Calculations on CuRh3 (space group I4/mmm) with HISS yield a compression modulus of 254 GPa.

With DFT-PBEsol, we obtain for tetragonal germanium (space group P42/mnm) a compression modulus of 58 GPa. As measured, Ge (Fd-3m) has a bulk modulus of 77 GPa (298 K).

With MACE-MPA-0+D3(BJ) (machine-learned potential), we obtain for tetragonal ordered Sr0.75Ba0.25S (space group P4/mmm) a compression modulus of 48 GPa.

With PET-OMat-S (machine-learned potential), we obtain for KGeBi (space group R3m) a compression modulus of 21 GPa.

Calculations on monoclinic ordered CuGaSe1.5S0.5 (space group C2) with HSEsol yield a compression modulus of 77 GPa.

Calculations on tetragonal NiPt2Pd (space group P4/mmm) with PET-OMat-S (machine-learned potential) yield a compression modulus of 208 GPa.

Calculations on tetragonal YInV2O8 (space group I-4) with SevenNet-0 (machine-learned potential) yield a compression modulus of 137 GPa.

With rVV10, we obtain for SiTe2F5 (space group C2/m) a compression modulus of 34 GPa.

With DFT-PBEsol, we obtain for tetragonal Sr2CaAg (space group P4mm) a compression modulus of 20 GPa.

With DFT (LDA), we obtain for orthorhombic ordered In0.5Ga0.25Al0.25Sb (space group Amm2) a compression modulus of 50 GPa.

With DFT-PBEsol, we obtain for orthorhombic ordered HgS0.25Te0.75 (space group Pmm2) a compression modulus of 45 GPa.

With Stillinger-Weber (force field), we obtain for tetragonal ordered Hg0.2Zn0.8S (space group I-4) a compression modulus of 83 GPa.

Calculations on orthorhombic Fr2SeS2 (space group Cmc21) with PET-MAD-S 1.6+D3(BJ) (machine-learned potential) yield a compression modulus of 12 GPa.

With DFT-PBEsol, we obtain for cubic Zr6CdAg (space group Pm-3) a compression modulus of 108 GPa.

Calculations on orthorhombic ZrRuAl (space group Cmcm) with MACE-MPA-0 (machine-learned potential) yield a compression modulus of 142 GPa.

Calculations on tetragonal BaFe2PAs (space group I4mm) with DFT-PBEsol yield a compression modulus of 93 GPa.